First-principles data

At the r2SCAN level, CsGaH4 (space group #137) shows an electron density-of-states effective mass of 0.85 mₑ, a Nc at room temperature of 2e+19 cm⁻³, an energy distance from the lowest conduction band to the next of 0.12 eV, a hole effective mass of 2.8 mₑ, a hole density-of-states effective mass of 6.8 mₑ and an effective valence band density of states (300 K) of 4.5e+20 cm⁻³. According to r2SCAN+U, Ce2AcUO8 (space group #47) has an Ac 5f orbital occupancy per atom of 0.5, a centre of gravity of the occupied Ac 5f states with respect to the top of the valence band of -2.61 eV, a U 6d orbital occupancy per atom of 1.5, a centre of gravity of the occupied U 6d states with respect to the top of the valence band of -4.30 eV, a U 5f orbital occupancy per atom of 2.5 and a centre of gravity of the occupied U 5f states with respect to the top of the valence band of -1.89 eV. According to r2SCAN, Zr2Pt2InSb (space group #122) has an electric field gradient Vzz at Zr of -2.76 ×10²¹ V/m², a Zr-site field-gradient asymmetry parameter of 0.91, a Zr quadrupolar coupling constant CQ (absolute value) of 11.8 MHz, a Zr NQR frequency ν_NQR (highest line) of 3.15 MHz, an electric field gradient Vzz at In of -0.60 ×10²¹ V/m² and an In-site field-gradient asymmetry parameter of 0.00. According to r2SCAN+rVV10, MgSnSb (space group #8) has a solar absorptance at zero transmittance of 60 %, a VLT (10 nm film) of 31 %, a spectral width of the hyperbolic regime of 0.00 eV and a ⟨ε2^inter⟩ (800–2500 nm) of 5.2. According to r2SCAN, La2NiPd3Ge4 (space group #115) has a minimum Ni–Ge interatomic distance of 2.49 Å, a minimum Pd–Ge interatomic distance of 2.49 Å and a minimum La–Ni interatomic distance of 3.31 Å. At the r2SCAN level, SrRhSn4 (space group Cmcm) shows a R(450 nm) of 57 %, a R(550 nm) of 61 %, a R(633 nm) of 65 % and a R(650 nm) of 65 %. At the r2SCAN+rVV10 shifted to the HSE06 gap level, C10H7BrN2 (space group #14) shows a refractive index n (λ → ∞) of 1.86, a clamped-ion dielectric permittivity ε(∞) of 3.44, an optical constant n at 589 nm of 1.92, a birefringence in the long-wavelength limit of 0.223, a birefringence Δn at 589 nm of 0.247 and an Abbe's number of 19. At the r2SCAN level, EuSn3 (space group #221) shows a volume-normalised absorption cross-section of a small spherical particle in water over 400–700 nm of 10 μm²/μm³ and a volume-normalised absorption cross-section of a small spherical particle in water over 700–1350 nm of 2.2 μm²/μm³.